Simulation summary

the elementary step N2O* → NO* + N* on Rh(111) precovered with 1.9 cyclopentadienyl groups per nm² (1.57 nm² cell) was studied in harmonic transition-state theory on optB88-vdW//rev-vdW-DF2 (remark: the same calculation in rev-vdW-DF2 missed its lab check on clean surfaces' barriers), where its log₁₀ of the forward rate constant kf (s⁻¹) at 200 °C equals 8.9, its log₁₀ of the forward rate constant kf (s⁻¹) at 300 °C equals 9.6, its log₁₀ of the forward rate constant kf (s⁻¹) at 400 °C equals 10.1, its lg(k_rev/s⁻¹) at 300 °C, site-normalised, unit coverages equals -4.8 and its log10(reaction probability per collision from the gas) at 300 °C, site blocking by the layer ignored equals 0.0. An O atom (bonded to 4 In; 3.88 Å from the defect) at interstitial H (charge +1; as a hydroxyl; nearest metals In at 2.5 Å, In at 2.6 Å, In at 2.7 Å, In at 2.8 Å and In at 2.9 Å) in glassy In2O3 was studied in HSE06 on r2SCAN geometries (remark: such values missed their lab check; a learned potential made the glass), where its ¹⁷O quadrupole coupling constant (C_Q) equals 2.78 MHz. An ordered monolayer of the thiol C11H25NS (R-SH → RS* + ½ H2, R = 11-aminoundecyl) on bare Ir(111) substrate (5.24 molecules per nm², 1 per cell) was studied in r2SCAN+rVV10 on rev-vdW-DF2 geometries (remark: not checked against measurements), where its work function Φ of the uncoated substrate equals 5.64 eV. SiH2I2* dissociation into SiHI2* and H* on Si-terminated TaSi2(10-12) with 7.9 preadsorbed Br atoms per nm² (1.53 nm² cell) was studied in RPBE//rev-vdW-DF2 (remark: the surface itself rearranges; the layer has a lower arrangement that the search missed; the layer rearranges into a higher form than its reference, and a lower one may exist; may include a further rebuilding of the surface; the barrier may be far too high, as the top wasn't joined to the reactant; no saddle, as the path falls straight to the products), where its maximum of the proposed path's energy profile (separately adsorbed products set to zero) equals 1.78 eV. Within r2SCAN molecular dynamics, the recoil ejection of F from the surface of fluorinated α-Al2O3(0001), with 15.3 bridging F per nm², then modified (O replaced by 2 F: 0.7 per nm²) (kick along the outward normal to the F atom, which has 1 F-Al bond to the surface and is outermost, 1.37 nm² cell at 0 K) (remark: not checked against measurements) is found to have a min. recoil energy required for ejection of 8.16 eV and a threshold recoil energy divided by the unrelaxed removal energy of 1.16. Within rev-vdW-DF2, an ordered monolayer of the alcohol C10H5F17O (R-OH → RO* + ½ H2, R = 1H,1H,2H,2H-perfluorodecyl) on bare Pt(111) substrate (3.75 molecules per nm², 1 per cell) (remark: this kind of calculation missed its lab check; such tilts were far too large) is found to have a chain tilt angle from the surface normal of 28 degrees. Within PBEsol on HSE06 geometries, the Lu–Sn complex (Lu(Hf)–Sn(Hf)) in monoclinic HfO2 (charge 0, spin 1/2, about C1 symmetry, nucleus: O with 3 Hf at 2.05 to 2.13 Å, 2.76 Å from the atom with the most spin) is found to have a ¹⁷O isotropic hyperfine coupling constant of -2.22 MHz, an anisotropic part b of the ¹⁷O hyperfine interaction (A∥ = a_iso + 2b) of -5.95 MHz and an atomic spin population (Voronoi partitioning) of 0.037 electrons. The reaction Ni* + Cl* + HI(g) → NiI* + HCl(g) at the added Ni atom (originally bonded to 4 Cl) on NiCl2(10-14) surface with one added formula unit of NiCl2 (1.44 nm² cell) was studied in RPBE//r2SCAN+rVV10 (remark: not checked against measurements; its electronic state is in doubt), where its reaction energy of the ligand's uptake equals -0.33 eV. zinc blende BeO (stress-free) was studied in PBEsol (remark: not checked against measurements), where its energy relative to the wurtzite phase equals 13.4 meV per formula unit. The Mg–Si complex (Mg(Hf)–Si(Hf)) in ordered Hf0.5Zr0.5O2 [Pc, no. 7] (polar orthorhombic phase, Hf and Zr in alternate (001) planes, charge -1, spin 1/2, about C1 symmetry, nucleus: O with 1 Hf at 2.04 Å, 1 Zr at 2.15 Å and 1 O at 2.34 Å, with the most spin) was studied in DD-PBE0 on HSE06 geometries (remark: this charge is never the stable one), where its ¹⁷O isotropic hyperfine coupling constant equals -39.7 MHz, its anisotropic part b of the ¹⁷O hyperfine interaction (A∥ = a_iso + 2b) equals -113 MHz, its eQV_zz/h at the ¹⁷O nucleus equals -12.1 MHz and its atomic spin population (Voronoi partitioning) equals 0.727 electrons. Within LC-ωPBE-D3(BJ)/SMD//B3LYP-D4 with no outer waters, the aqueous conversion of [TaO(C2H4NO2)2(OH)2]⁻ (pentagonal bipyramidal, singlet, ligand bound by 2 amine N and 2 carboxyl O) to [TaO(C2H4NO2)(C2H5NO2)(OH)3]⁻ (octahedral, singlet, ligand bound by 1 amine N and 1 carboxyl O, protonated at amine N) (balanced by liquid water; ligand, in any protonation state: glycinate) (remark: not checked against measurements) is found to have a standard-state Gibbs free energy change (25 °C) of 27.7 kJ/mol. S in an interstitial position (S(i)) in c-BN (in the lowest form on its migration path) was studied in HSE06 (remark: a rival form or path lies close; not checked against measurements), where its min eig(Pij), elastic dipole tensor, q = +2, EF − E_VBM = 0 (positive for expansion) equals 40.1 eV, its elastic dipole tensor, middle principal component, q = +2, EF at VBM, positive if the defect expands the lattice equals 43.3 eV and its largest elastic dipole eigenvalue at charge +2, Fermi energy at the valence-band maximum (positive if the lattice expands) equals 66.1 eV. An O atom (bonded to 3 Ga; 2.89 Å from the defect) at an O vacancy holding one H (charge -1; as H on metal; the missing O was bonded to 2 In and 2 Ga; nearest metals In at 1.8 Å, Ga at 2.0 Å, In at 2.1 Å, Ga at 2.5 Å and Ga at 3.7 Å) in a-In-Ga-O (cation ratio In:Ga = 1:2) was studied in r2SCAN (remark: such values missed their lab check; a learned potential made the glass; metals trap two of the electrons, and in HSE06 such forms are almost never as stable as charge +1), where its ¹⁷O quadrupole coupling constant (C_Q) equals 5.17 MHz and its electric field gradient asymmetry parameter equals 0.72. The reaction O-H* + SiH3(NiPr2) → O-SiH2(NiPr2)* + H2 (first ligand exchange) on amorphous SiO2 with 4.1 OH per nm² (1.45 nm² cell) was studied in HSE06-D3(BJ)//r2SCAN+rVV10 with a ωB97M-V cluster correction (remark: r2SCAN+rVV10 missed its lab check on barriers; includes a rearrangement after desorption; one patch of a glass that a learned potential made), where its overall activation energy (maximum energy increase from any state to any later state, including desorption) equals 1.74 eV. The Ca–Sc complex (Ca(Al)–Sc(Al)) in 2H-AlN (charge 0, spin 1/2, about C1 symmetry, nucleus: Al with 4 N at 1.86 to 1.90 Å, 1.9 Å from the atom with the most spin) was studied in r2SCAN on HSE06 geometries (remark: the isotropic part lacks core polarization), where its a_iso(²⁷Al) equals -25.9 MHz and its b(²⁷Al) = (A∥ − A_iso)/2 equals 0.53 MHz. Within ωB97X-D3(BJ), gaseous TiCl3(dmae)⁻ (doublet, anion of: trichloro(2-dimethylaminoethoxo)titanium) is found to have a zero-point energy EZP of 4.081 eV. Within harmonic transition-state theory on optB88-vdW//rev-vdW-DF2, surface Rh(CH2CHCH2)(CO)2 splitting into Rh(CH2CHCH2)(CO) and CO, all adsorbed, on Al/Rh-terminated RhAl(110) precovered with 4.0 Al(CH3) per nm² (1.01 nm² cell) (remark: the same calculation in rev-vdW-DF2 missed its lab check on clean surfaces' barriers) is found to have a lg(k_rev/s⁻¹) at 300 °C, site-normalised, unit coverages of 3.9 and a log10(reaction probability per collision from the gas) at 300 °C, site blocking by the layer ignored of 0.0. Within r2SCAN on HSE06 geometries, Ge on Ga's site next to interstitial F in wurtzite GaN [P63mc] (charge +1, spin 1/2, about C1 symmetry, nucleus: N with 3 Ga at 1.89 to 1.95 Å and 1 F at 2.15 Å, with the most spin) (remark: this charge is never the stable one) is found to have a ¹⁴N nuclear quadrupole coupling constant of 3.84 MHz and an atomic spin population (Voronoi partitioning) of 0.789 electrons. Ag diffusion along the bcc Mo Σ3[1-10](111) STGB was studied in PBEsol (remark: the same calculation in r2SCAN missed its lab check), where its substitutional silver energy relative to the most stable silver state there equals 0.00 eV, its energy of the Ag_Mo–V_Mo pair relative to the most stable Ag state there equals 0.90 eV and its relative energy of the Ag interstitial or interstitialcy, referenced to the most stable Ag state there equals 1.07 eV. Within HSE06 on r2SCAN geometries, a Zn atom (bonded to 4 O; 3.01 Å from the defect) at interstitial H (charge -1; as a hydroxyl; nearest metals Zn at 2.4 Å, Zn at 2.4 Å, Zn at 2.6 Å, Zn at 2.8 Å and In at 2.9 Å) in amorphous In-Zn oxide (In:Zn = 1:5) (remark: such values missed their lab check; a learned potential made the glass; it may ionize in a larger cell; metals trap two of the electrons, and in HSE06 such forms are almost never as stable as charge +1) is found to have a C_Q (e²qQ/h) of ⁶⁷Zn of -23.0 MHz. Al_Hf near the a-HfO2/a-Al2O3 interface (1.1 Å into the amorphous HfO2 from interface 2, at a site bonded to 6 O) was studied in HSE06 (remark: one site in one model), where its net spin polarization N↑ − N↓ in charge state -1 equals 0.00 Bohr magnetons, its nearest-neighbour distance of the Al atom (Al–O), q = -1 equals 1.842 Å and its IAO charge on the aluminum atom (q = -1) equals 1.22 e. Within r2SCAN, AlSb [F-43m] (in tension along [100], other stresses relaxed) is found to have a true stress at 1% elongation of 0.62 GPa, a true stress at 2.5% elongation of 1.57 GPa, a true stress at 5% elongation of 3.27 GPa, a true stress at 7.5% elongation of 5.01 GPa, a true stress at 10% elongation of 6.82 GPa and a true stress at 12.5% elongation of 8.62 GPa. Within r2SCAN+rVV10, the reaction SbH3(g) → SbH2* + H* (dissociative adsorption; SbH2 goes to the Ga atom and H to the Sb atom) at two bonded surface atoms (bare Ga and bare Sb) on clean GaSb (110) (1.58 nm² cell) is found to have a r(Sb-Ga), bond formed, in the product geometry of 2.65 Å and a r(H-Sb), bond formed, in the product geometry of 1.77 Å. An Au dopant on a Ge site (Au(Ge)) in zinc-blende Ge0.5Si0.5 (ordered model, charge +1, no free-carrier scattering, 1e20 defects/cm³) was studied in r2SCAN + T-matrix and Boltzmann transport (remark: this method missed its lab check on dopants that give free carriers; rough, as its electronic state depends on the k-points; the real, disordered material conducts heat much less well), where its lattice thermal conductivity κL at 300 K in the mass-only approximation for defect scattering equals 46.1 W m-1 K-1 and its κL (300 K, defect IFC perturbation only) equals 25.6 W m-1 K-1.